DFT results

a single Cu adatom on W(110) with Zn in a quarter of its top layer
functional: r²SCAN+rVV10
remark: this method missed its lab check on metal adatoms; the added element's arrangement is assumed
adatom adsorption energy, E_ads = E(slab+atom) − E(slab) − E(atom): -3.861 eV

lone H ad-atom on Cu(100)
functional: r²SCAN+rVV10
remark: not checked against measurements
adatom adsorption energy, E_ads = E(slab+atom) − E(slab) − E(atom): -2.625 eV

lone Cr ad-atom on Mo(110)
functional: r²SCAN+rVV10
remark: this method missed its lab check on metal adatoms; functionals disagree on its spin
adatom adsorption energy, E_ads = E(slab+atom) − E(slab) − E(atom): -3.038 eV

a single Cu adatom on Rh(111) under 3% of biaxial compression
functional: r²SCAN+rVV10
remark: this method missed its lab check on metal adatoms; the slab's magnetism may be an artefact
adatom adsorption energy, E_ads = E(slab+atom) − E(slab) − E(atom): -3.417 eV

Ru self-adatom on Ru(0001) with 25 at.% Cr in the outermost layer
functional: GGA-PBEsol
remark: the same calculation in r2SCAN+rVV10 missed its lab check on metal adatoms; functionals disagree on its spin; the added element's arrangement is assumed
adatom adsorption energy, E_ads = E(slab+atom) − E(slab) − E(atom): -6.745 eV

lone Ag ad-atom on Ti(0001)
functional: GGA-PBEsol
remark: the same calculation in r2SCAN+rVV10 missed its lab check on metal adatoms; the program warned about an electronic state
adatom adsorption energy, E_ads = E(slab+atom) − E(slab) − E(atom): -3.282 eV

a single Mo adatom on Ir(111) with a quarter monolayer of I
functional: GGA-PBEsol
remark: the same calculation in r2SCAN+rVV10 missed its lab check on metal adatoms; the adatom is metastable, as it's lower once it enters or rearranges the surface; the added element's arrangement is assumed
adatom adsorption energy, E_ads = E(slab+atom) − E(slab) − E(atom): -6.224 eV

a single Ru adatom on Ta(110) with Au in a quarter of its top layer
functional: GGA-PBEsol
remark: the same calculation in r2SCAN+rVV10 missed its lab check on metal adatoms; the added element's arrangement is assumed
adatom adsorption energy, E_ads = E(slab+atom) − E(slab) − E(atom): -7.172 eV

a single Au adatom on monolayer MoS2
functional: HSE06+D3(BJ)//r²SCAN+rVV10
remark: the same calculation in r2SCAN+rVV10 missed its lab check on metal adatoms
adatom adsorption energy, E_ads = E(slab+atom) − E(slab) − E(atom): -0.940 eV